DFT results

At the r2SCAN meta-GGA level, the Nb2CrMn (110) surface (Fm-3m) (d_slab = 6.5 Å) shows a work function of 4.47 eV. At the vdW-DF3-opt2 level, the Rh5Cu (110) surface (C2/m) (d_slab = 10.2 Å) shows a work function of 4.98 eV. At the r2SCAN+rVV10 level, the MgRuNiGa (110) surface (F-43m) (d_slab = 6.3 Å) shows a work function of 4.44 eV. At the DFT (PBEsol) level, a two-dimensional (2D) nanosheet of NbW2S5Te (remark: doubtful) shows a work function of 5.23 eV. At the r2SCAN meta-GGA level, the Co3Si (100) surface (I4/mmm) (d_slab = 3.5 Å) shows a work function of 4.39 eV. According to MVS, a slab cut parallel to the (010) plane of InSn5 (t_film ≈ 14 Å, surface ∥ parent {110}_tet) has a work function of 4.19 eV. At the r2SCAN meta-GGA level, the Mg2IrZn2 (110) surface (C2/c) (d_slab = 8.5 Å) shows a work function of 3.67 eV. According to r2SCAN meta-GGA, the MgNiSi (010) surface (Pnma) (d_slab = 11.9 Å) has a work function of 4.48 eV. According to DFT-LDA, the (11-20) surface of AuInSn2 (R3m) (4.3 Å film) has a work function of 4.25 eV. At the r2SCAN meta-GGA level, the (001) surface of HfFeGe (P4/nmm) (12.4 Å film) shows a work function of 3.55 eV. According to rVV10, a two-dimensional (2D) nanosheet of HfTiSe3Te (Pm) (1 monolayer) has a work function of 5.16 eV. According to HSE06 hybrid DFT, a slab cut parallel to the (110) plane of TiRuRhZn (thickness ≈ 9 Å, Co substituted for the outermost Rh) has a work function of 4.47 eV. According to DFT (PBEsol), the Sc5ZrSb6 (010) surface (C2/m) (d_slab = 18.4 Å) has a work function of 4.03 eV. At the MS-PBEl level, the Mg3Ir2Ag (110) surface (P4/mmm) (d_slab = 4.5 Å) shows a work function of 3.38 eV. At the HISS level, a slab cut parallel to the (11-20) plane of Ni2CuIn2 (about 8 Å thick, orientation given in the ordered crystal's axes, with silver in place of the outermost indium) shows a work function of 4.36 eV. According to HSEsol, the CaYCu2Ga4 (110) surface (Amm2) (d_slab = 8.9 Å) has a work function of 3.31 eV. According to DFT (PBEsol), the PtBiSb (001) surface (P213) (d_slab = 9.9 Å) has a work function of 4.44 eV. At the HSEsol level, the (010) surface of Ti2WCo3Ge3 (Amm2) (5.2 Å film) (remark: doubtful) shows a work function of 3.97 eV. According to r2SCAN meta-GGA, the CaAg3Ga3 (010) surface (P21/m) (d_slab = 8.7 Å) has a work function of 3.86 eV. According to WC, the YPdZn (10-10) surface (P-62m) (d_slab = 12.5 Å) has a work function of 2.67 eV. At the r2SCAN+D3(BJ)-ATM level, the orthorhombic YPdAl (001) surface (d_slab = 3.8 Å) shows a work function of 2.83 eV. According to r2SCAN+rVV10, the (100) surface of HfNiSi2 (P4/nmm) (11.0 Å film) has a work function of 4.48 eV. At the DFT (PBEsol) level, the (010) surface plane of molybdenum diarsenide (MoAs2) (C2/m) (d_slab = 9.8 Å) shows a work function of 4.67 eV. According to HSEsol, the Zr5Cu2Al (100) surface (I4/mmm) (d_slab = 8.6 Å) has a work function of 3.72 eV. According to WC, a slab cut parallel to the (001) plane of Hf2CoNi6 (about 12 Å thick, orientation given in the ordered crystal's axes, with platinum in place of the outermost nickel) has a work function of 5.30 eV. According to r2SCAN meta-GGA, the Ta9Nb2 (110) surface (C2/m) (d_slab = 8.9 Å) has a work function of 4.11 eV. At the DFT-LDA level, a two-dimensional (2D) nanosheet of VSiTe (P4/nmm) (3 monolayers) shows a work function of 4.74 eV. According to HSE06 hybrid DFT, the (110) surface of NbRuNiAl (F-43m) (6.4 Å film) has a work function of 4.35 eV. According to HSE06 hybrid DFT, the (010) surface of Ta2W2C3Si (C2/m) (4.6 Å film) has a work function of 4.53 eV. According to r2SCAN+D3(BJ)-ATM, the YAgAl (11-20) surface (P-6m2) (d_slab = 6.9 Å) (remark: doubtful: the cells may differ in a second way, such as a distortion that only some of them made, so their differences needn't come from the stated change) has a work function of 3.84 eV. According to HSE06 hybrid DFT, a slab cut parallel to the (11-20) plane of PtAu3 (film thickness ~7 Å, {110}-oriented with respect to the parent cubic axes) has a work function of 4.98 eV. According to DFT (PBEsol), the (101) surface of Sc4Zn (I4/mmm) (6.4 Å film) has a work function of 3.06 eV.